## MoNi4Pd2Zn (P-4m2)
PET-OMat-S (machine-learned potential) results
energy of mixing from MoPd6Zn and MoNi6Zn in the P4/mmm structure: 38.34 meV/atom

## HfZr$_3$N (Pm-3m, no. 221), neutral zirconium vacancy, 40-atom supercell
DFT-PBEsol results
density of states within about 0.4 eV of the Fermi level: 0.887 states/eV per atom

## Ba$_4$Sr$_2$N$_3$H$_3$ (C2/m, no. 12)
DFT-r2SCAN results
elastic Debye temperature: 243.3 K

## Y3SbO7 (Cmcm), Hf substituting for Y (8-fold site), 1 in 12
DFT-r2SCAN results
remark: doubtful: two programs disagree under PBEsol
net spin moment of the cell: 1 μB

## Pb$_3$Ga$_3$Ge$_2$SbO$_{14}$ (P321, no. 150), copper substitutional on lead, 1/6 substitution
DFT-HSE06 results
remark: doubtful
calculated widest gap near the Fermi level: 2.807 eV

## Ca2HgSn (Fm-3m), Ag substituting for Hg, 1 in 8
PET-OMAD-S (machine-learned potential) results
substitution energy: 0.62 eV

## D019 MoIr$_3$, titanium substitutional on molybdenum, 1/6 substitution
DFT-PBEsol results
density of states within about 0.4 eV of the Fermi level: 0.542 states/eV per atom

## LiGaSi2O6 (C2/c)
r²SCAN+D4 results
formation energy: -2.75 eV per atom

## stannite Cu$_2$CdGeSe$_4$ (I-42m, no. 121), tantalum substitutional on cadmium, 1/4 substitution
DFT-HSE06 results
substitution energy: 1.84 eV

## Y$_3$SnTe$_2$ (C2/c, no. 15), iodine substitutional on tellurium (site 2 of 2), 1/12 substitution
GAM results
density of states within about 0.4 eV of the Fermi level: 0.372 states/eV per atom

## HfTiZr$_2$Co$_2$Si$_4$ (C222, no. 21)
DFT-HSE06 results
remark: doubtful: the result may have an error that comes from the set-up or the analysis
highest zone-centre vibration of the computed cell: 507.8 cm⁻¹

## MoRuGe (P-6m2, no. 187)
DFT-HSE06 results
remark: doubtful: it includes the strain energy of another functional's geometry
formation energy: -0.20 eV per atom